DFT results

When Fe₂PdO (No. 8) is calculated with DFT (r2SCAN), the states at the Fermi level is 0.40 per eV per atom. When ordered Sr₂Cd₀.₅Zn₀.₅ (No. 123) is calculated with DFT (r2SCAN), the states at the Fermi level is 0.53 per eV per atom. When CaFeSi (No. 67) is calculated with r2SCAN+rVV10, the states at the Fermi level is 0.097 per eV per atom. We ran DFT (r2SCAN) on Ba₂SrAg (No. 99) and found that its states at the Fermi level is 0.56 per eV per atom. When BaSr₂Zn₂ (No. 15) is calculated with DFT (r2SCAN), the states at the Fermi level is 0.64 per eV per atom. When Y₂ZrNi₂ (No. 71) is calculated with DFT (r2SCAN), the states at the Fermi level is 0.94 per eV per atom. We ran DFT (r2SCAN) on La₂AgO (No. 63) and found that its states at the Fermi level is 0.67 per eV per atom. We ran DFT (r2SCAN) on Fe₇ZnAl₄ (No. 164) and found that its states at the Fermi level is 0.45 per eV per atom.